monoclinic ZrO2, missing oxygen atom, charge -1, spin 1/2, on the O site with 4 Zr at a mean 2.21 Å, about C1 symmetry, nucleus: Zr with 7 O at 2.05 to 2.29 Å, 5.81 Å from the atom with the most spin by DD-PBE0 on HSE06 geometries (remark: hardly checked against measurements for such a metal; the orbital term is left out, and may be large; the isotropic part lacks core polarization) -> b(⁹¹Zr) (axial hf coupling, A∥ = a + 2b) 0.60 MHz